First-principles data

When Al1 P18 Sb18 Sc35 (No. 156) is calculated with DFT-r2SCAN, the shear modulus G is 50 GPa and the Young's modulus E is 125 GPa.
When Mn2 Ni1 (No. 62) is calculated with DFT-r2SCAN, the shear modulus G is 58 GPa and the Young's modulus E is 149 GPa.
When Sc1 Si2 Zr2 (No. 127) is calculated with r2SCAN+rVV10, the shear modulus G is 91 GPa and the Young's modulus E is 220 GPa.
When Hf1 Mg1 O3 (No. 161) is calculated with r2SCAN+rVV10, the shear modulus G is 98 GPa and the Young's modulus E is 248 GPa.
We ran r2SCAN+rVV10 on Pb15 S48 V1 (No. 1) and found that its shear modulus G is 9 GPa and its Young's modulus E is 23 GPa.
When C1 Hf1 Ta1 (No. 62) is calculated with DFT-r2SCAN, the shear modulus G is 132 GPa and the Young's modulus E is 329 GPa.
When Ag3 Gd1 (No. 59) is calculated with DFT-r2SCAN, the shear modulus G is 21 GPa and the Young's modulus E is 58 GPa.
We ran DFT (LDA) on C1 N3 Ti4 (No. 221) and found that its shear modulus G is 220 GPa and its Young's modulus E is 535 GPa.
We ran DFT-r2SCAN on Cr3 K1 S5 (No. 12) and found that its shear modulus G is 38 GPa and its Young's modulus E is 93 GPa.
We ran r2SCAN+U on Sr2MoO4 (Cmce) and found that its shear modulus G is 54 GPa and its Young's modulus E is 143 GPa.
We ran r2SCAN+rVV10 on Cu1 La3 S7 Si1 (No. 173) and found that its shear modulus G is 37 GPa and its Young's modulus E is 94 GPa.
We ran DFT-r2SCAN on Ba6 Ni5 O15 (No. 155) and found that its shear modulus G is 51 GPa and its Young's modulus E is 132 GPa.
We ran DFT-r2SCAN on Al1 Cu1 Hg2 S4 (No. 121) and found that its shear modulus G is 21 GPa and its Young's modulus E is 59 GPa.
When Cd1 Mo3 O12 Th1 (No. 176) is calculated with DFT-r2SCAN, the shear modulus G is 29 GPa and the Young's modulus E is 69 GPa.
We ran DFT-r2SCAN on La5 Si3 (No. 12) and found that its shear modulus G is 24 GPa and its Young's modulus E is 63 GPa.
We ran r2SCAN+rVV10 on Pd1 Rh2 Te6 (No. 12) and found that its shear modulus G is 34 GPa and its Young's modulus E is 89 GPa.
We ran DFT-r2SCAN on C5 Hf1 Ta4 (No. 87) and found that its shear modulus G is 226 GPa and its Young's modulus E is 550 GPa. Experimentally, C5 Hf1 Ta4 (Fm-3m) has a Young's modulus of 459 GPa (ceramic, hot-pressed, 6.6% porosity).
When GeTe2 (P-3m1) is calculated with r2SCAN+rVV10, the shear modulus G is 8 GPa and the Young's modulus E is 24 GPa.
When Mg1 Na6 O24 P4 Si2 Ti3 (No. 1) is calculated with r2SCAN+rVV10, the shear modulus G is 60 GPa and the Young's modulus E is 150 GPa.
We ran DFT-r2SCAN on ordered Hg0.5Zn0.5Te (No. 115) and found that its shear modulus G is 18 GPa and its Young's modulus E is 48 GPa.
When Ca2 Ga5 Zn3 (No. 115) is calculated with r2SCAN+rVV10, the shear modulus G is 42 GPa and the Young's modulus E is 105 GPa.
When O9 S2 W1 (No. 14) is calculated with r2SCAN+rVV10, the shear modulus G is 12 GPa and the Young's modulus E is 30 GPa.
When Cd1 P1 Pt5 (No. 123) is calculated with DFT-r2SCAN, the shear modulus G is 67 GPa and the Young's modulus E is 182 GPa.
We ran r2SCAN+rVV10 on Cu3 La4 Sb8 (No. 121) and found that its shear modulus G is 35 GPa and its Young's modulus E is 90 GPa.